DFT results

formula	symmetry	theory	remark	calculated Eg [eV]
BeCdSe2	No. 122	r2SCAN+rVV10	-	2.3
AlGeP	Imm2	DFT-HSE06	-	1.6
La2W2O9	P-1	DD-r2SCANH with spin-orbit coupling	-	5.3
AgHoTe2	No. 113	DFT-HSE06	4f levels left out	1.5